| formula | space group | case | method | remark | segregation energy to the dislocation for charge state +1, sign chosen so that positive means attraction [eV] | segregation energy to the dislocation for charge state +2, sign chosen so that positive means attraction [eV] | segregation energy to the dislocation for charge state 0, sign chosen so that positive means attraction [eV] |
|---|---|---|---|---|---|---|---|
| CSi | P6₃mc | W_Si at the Si core of the basal-plane 30° Shockley partial dislocation, 4H polytype, Burgers vector 1/3⟨1-100⟩, line along ⟨11-20⟩, glide plane (0001), core structure: glide set, with its core atoms paired along the line, one defect per 12.3 Å of line | HSE06 on r2SCAN geometries | the same calculation in r2SCAN missed its lab check in Si | 0.85 | 0.60 | 0.79 |